Computed values

ε-TaN-type TaN(10−11) with a Re(0001) overlayer / r²SCAN+rVV10 / work of separation W_sep 3.79 J m-2 / work of adhesion (limited to the metal's work of cohesion) 3.79 J m-2 / wetting angle 79.5 deg / equilibrium interfacial distance d0 1.53 Å
Zn0.375Cd0.625Se/Zn0.1875Mg0.8125S0.1875Se0.8125 heterojunction on a (001) InP substrate / HSE06 + spin-orbit coupling / conduction band step from the first layer to the second layer 0.926 eV / valence band step from the second layer to the first layer 0.734 eV / calculated band gap of the first layer 1.62 eV / calculated band gap of the second layer 3.28 eV